Simulation summary

According to HSE06, a Bi_Zn center (site 1 of 3) in BeO2Zn (P3m1, no. 156) (1 in 12) has a calculated maximum gap around the Fermi energy of 2.618 eV and a calculated HOMO-LUMO gap of 0.000 eV.

At the PBEsol level, an In_Zn center in As3Li4PZn4 (P-43m, no. 215) (1 in 8) shows a calculated maximum gap around the Fermi energy of 0.552 eV and a calculated HOMO-LUMO gap of 0.000 eV.

According to LDA, Pb substituting for Bi in NaBiTe2 (R-3m) (1 in 7) (remark: doubtful: it includes the strain energy of another functional's geometry) has a ΔE_sub of 0.44 eV.

According to PBE, a Ni_Co center (8-fold site) in CoFe (C2/m, no. 12) (8.33% Ni) has an average DOS within approximately ±0.4 eV of the Fermi level of 0.833 states/eV per atom, an electron spin polarization in an energy window around E_F of -55.78 %, a total spin magnetic moment of the cell of 51.41 Bohr magnetons and a highest spin moment of any atom of 2.694 Bohr magnetons.

At the PBEsol level, a neutral v_Ti center (site 2 of 2) in IrPdSi4Ti2 (Pm, no. 6) (32-atom cell, from the pure elements) shows a formation enthalpy of 1.46 eV.

At the r2SCAN+D3(BJ) level, a Cd_Al center (site 2 of 2) in rhombohedral aluminum carbide (1 in 16) shows a calculated maximum gap around the Fermi energy of 2.313 eV and a calculated HOMO-LUMO gap of 0.000 eV. Experiment gives undoped Al4C3 (R-3m) a band gap of 2.0 eV (approximate value).

According to PBE, cubic aluminum phosphide(110) (5.8 Å film) has a valence band maximum below the vacuum level of 5.56 eV.

According to PBEsol+D3, a sheet of Bi3SbS2TeSe3 (Cm) (2 layers) (remark: doubtful) has a valence band maximum below the vacuum level of 5.77 eV.

At the AM05 level, AlGaIn2N6Sc2 (Pmm2, no. 25) shows a calculated maximum gap around the Fermi energy of 1.394 eV and a calculated HOMO-LUMO gap of 1.394 eV.

According to r2SCAN+rVV10, an As_Te center (site 4 of 5) in Mo2SSe2Te5W2 (Cm, no. 8) (1 in 10) has a lattice constant a of 27.95 angstrom, a lattice parameter b of 3.431 angstrom, a c lattice constant of 5.924 angstrom, an average bond length at the dopant site (3 nearest neighbors) of 2.533 angstrom and a volume change per atom of -1.414 %.

At the r²SCAN level, beta-tin nitride(0001) (6.9 Å film) shows a surface energy of 1.54 J/m2.

According to PBE, AsGa3N2(100) (I-4m2, no. 119) (3.5 Å film) has an average DOS within approximately ±0.2 eV of the Fermi level of 0.107 states/eV per atom.

At the LDA level, TiNiSi2 (P4/mmm) shows an average DOS within approximately ±0.4 eV of the Fermi level of 0.529 states/eV per atom.

According to r²SCAN, Co2Ni(0001) (P-3m1, no. 164) (18.0 Å film) (remark: doubtful: it includes the strain energy of another functional's geometry) has a surface energy of 2.49 J/m2.

According to PBEsol, trigonal tellurium(0001) (P3121, no. 152) (6.0 Å film) has a surface energy of 0.23 J/m2.

According to PBEsol, AlMgO4Sc(11-20) (R3m, no. 160) (8.1 Å film) has a surface energy of 1.33 J/m2.

According to HSEsol, a neutral v_Ti center (site 1 of 3) in ordered Zr0.25Ti0.75O2 (P2, no. 3) (24-atom cell) (remark: doubtful) has a calculated maximum gap around the Fermi energy of 1.633 eV.

At the PBEsol+D3(BJ) level, a neutral v_Sb center in As2In4PSb (Pmm2, no. 25) (32-atom cell) shows a highest spin moment of any atom of 0.048 Bohr magnetons.

According to PBE, a Ca_Ba center in BaPbSSe (R3m, no. 160) (1 in 7) has a ΔE_sub of 0.04 eV.

According to rev-vdW-DF2, InLiO (P4/mmm, no. 123) has an average DOS within approximately ±0.4 eV of the Fermi level of 0.160 states/eV per atom.

According to rev-vdW-DF2, a sheet of H5As3O10 (P-1) (1 layer) has a cleaving energy of 0.55 J/m2.

According to PBE+D3(BJ), S5Se (P1, no. 1) has a bulk modulus B of 17 GPa.

According to HSE06, O5TaV(010) (P21/m, no. 11) (3.7 Å film) has an E_vac − E_CBM of 4.61 eV.

According to PBE, the (11-20) surface of CoAg (P-6m2) (6.8 Å film) has a nearest-neighbor distance averaged over all atoms of 2.488 angstrom, a distance between the top and bottom atomic planes of the slab of 5.840 angstrom and a shortest interatomic distance d_min of 2.229 angstrom.